## monoclinic hafnium(IV) oxide (space group P2_1/c, no. 14), silicon replacing hafnium complexed with carbon replacing oxygen, charge +3, spin 1/2, on the O site with 3 Hf at a mean 2.08 Å, about C1 symmetry, nucleus: Hf with 7 O at 2.02 to 2.32 Å, 3.35 Å from the atom with the most spin
PBEsol on HSE06 geometries results
remark: the isotropic part lacks core polarization
A_iso(¹⁷⁷Hf): 11.5 MHz
axial part (A∥ − A_iso)/2 of the ¹⁷⁷Hf hyperfine tensor: 0.95 MHz